First-principles data

formula & symmetry & theory & enthalpy of formation [eV per atom] \\
\hline
Ti$_{4}$IrAu & P4/mmm & vdW-DF2 & -0.53 \\